Benchmark for CeGa2 (P6/mmm)

Band gap: calculated: HSE06 0.00 eV; GGA-PBEsol 0.00 eV; OFR2 0.00 eV; r²SCAN 0.00 eV; vdW-DF2 0.00 eV; BLYP+SOC 0.00 eV; rSCAN 0.00 eV; GGA-PBE 0.00 eV; LDA 0.00 eV | experiment: 0 eV (AlB2 type, a metal, no gap)
Lattice constant a: calculated: GGA-PBEsol 4.222 Å | experiment: 4.303 Å (AlB2 type); 4.312 Å (AlB2 type (C32))
Lattice constant c: calculated: GGA-PBEsol 4.121 Å | experiment: 4.34 Å (AlB2 type)